DFT results

[transition-state theory on rev-vdW-DF2//r2SCAN+rVV10] α-cristobalite SiO2(101) with 4.9 single silanols per nm², reaction O-Ta(NMe2)4* + H2O → O-Ta(NMe2)3(OH)* + HNMe2 (co-reactant's ligand exchange; following O-H* + Ta(NMe2)5 → O-Ta(NMe2)4* + HNMe2; the grafted Ta is bonded to one O of the surface), 1.63 nm² cell (remark: r2SCAN+rVV10 missed its lab check on barriers): log10 of the rate of crossing the barrier in s⁻¹ (from the gas at 1 Torr, per free site, 200 °C) = 4.8, log10 of the rate of crossing the barrier in s⁻¹ (from the gas at 1 Torr, per free site, 300 °C) = 4.2, log10 of the rate of crossing the barrier in s⁻¹ (from the gas at 1 Torr, per free site, 400 °C) = 3.9, log10 of the rate constant of crossing the barrier in s⁻¹ (from the adsorbed state, 100 °C) = 8.9, log10 of the rate constant of crossing the barrier in s⁻¹ (from the adsorbed state, 200 °C) = 9.6, log10 of the rate constant of crossing the barrier in s⁻¹ (from the adsorbed state, 300 °C) = 10.0
[transition-state theory on RPBE//r2SCAN+rVV10] H/Si(110) at a coverage of one H on every top-layer Si atom, etch step (*Si)(*SiH)2SiH + H2O(g) → (*SiH)2SiH(OH) + *SiH (H2O breaking the Si-Si back bond), periodic slab with a lateral area of 1.25 nm² (remark: r2SCAN+rVV10 missed its lab check on barriers): log10 of the rate of crossing the barrier in s⁻¹ (from the gas at 1 Torr, per free site, 25 °C) = -27.4, log10 of the rate of crossing the barrier in s⁻¹ (from the gas at 1 Torr, per free site, 250 °C) = -14.6, log10 of the rate of crossing the barrier in s⁻¹ (from the gas at 1 Torr, per free site, 600 °C) = -7.6
[transition-state theory on r2SCAN+rVV10] (0001) face of beta-Si₃N₄ carrying 6.0 NH₂ and 6.0 NH groups per square nanometer, etch step (*N)2(*NH)SiF + H2O(g) → (*N)2SiF(OH)···*NH2 (H2O adding across the Si-N back bond (to *NH); biaxially strained by +4%), periodic slab with a lateral area of 1.62 nm² (remark: this method missed its lab check on barriers): log10 of the rate of crossing the barrier in s⁻¹ (from the gas at 1 Torr, per free site, 25 °C) = -15.1, log10 of the rate of crossing the barrier in s⁻¹ (from the gas at 1 Torr, per free site, 250 °C) = -8.0, log10 of the rate of crossing the barrier in s⁻¹ (from the gas at 1 Torr, per free site, 600 °C) = -4.1, log10 of the rate constant of crossing the barrier in s⁻¹ (from the adsorbed state, 25 °C) = -12.5, log10 of the rate constant of crossing the barrier in s⁻¹ (from the adsorbed state, 250 °C) = -2.7, log10 of the rate constant of crossing the barrier in s⁻¹ (from the adsorbed state, 600 °C) = 2.5
[transition-state theory on rev-vdW-DF2//r2SCAN+rVV10] 4H-polytype SiC(0001) covered by H, reaction CH3(g) + H* → CH4(g) (abstraction by a radical) at a surface Si atom, 0.98 nm² slab cell (remark: r2SCAN+rVV10 missed its lab check on barriers): log10 of the rate of crossing the barrier in s⁻¹ (from the gas at 1 Torr, per free site, 1100 °C) = 4.5, log10 of the rate of crossing the barrier in s⁻¹ (from the gas at 1 Torr, per free site, 1350 °C) = 4.6, log10 of the rate of crossing the barrier in s⁻¹ (from the gas at 1 Torr, per free site, 1600 °C) = 4.7